Calculated properties

Task: estimate the r2SCAN result for Mg2Cu3Al2 (R-3m).
Answer: volume 15.5 Å³/atom

Task: estimate the r2SCAN result for MoPt12Cu3 (P4/mmm).
Answer: mean Bader basin volume (Mo) 11.9 Å³, mean Bader basin volume (Pt) 16.0 Å³ and mean Bader basin volume (Cu) 10.0 Å³

Task: estimate the r2SCAN result for N<sub>6</sub>NbSc<sub>5</sub> (C2/m, monoclinic).
Answer: bulk modulus 233 GPa

Q: What does r2SCAN give for Ca<sub>2</sub>Pt<sub>9</sub>Sr (R-3m, rhombohedral)?
A: The volume is 18.6 Å³/atom.

Task: estimate the r²SCAN+rVV10 result for Ba<sub>6</sub>P<sub>2</sub>Pt (C2/m, monoclinic).
Answer: formation energy -0.88 eV/atom

Q: What does r2SCAN give for Tl2PbCu(NO2)6 (Fmmm)?
A: The formation energy is -0.44 eV/atom.

Q: What does r²SCAN shifted to the HSE06 gap give for ClEuO<sub>3</sub>Ti (C2/m, monoclinic)?
A: The onset of direct absorption at 1 per μm is 3.12 eV, the calculated onset above band gap is 0.06 eV, the onset of direct absorption at 10 per μm is 3.24 eV, the direct absorption at 589 nm is 0.00 per μm and the efficiency of an ideal solar cell 0.5 μm thick by direct absorption is 3.2 %.

Q: What does HSE06 give for potassium hexafluoroplatinate(V) (KPtF<sub>6</sub>) (R-3, rhombohedral)?
A: The sizes of the largest moments within atomic spheres (Pt) is 0.45 μB.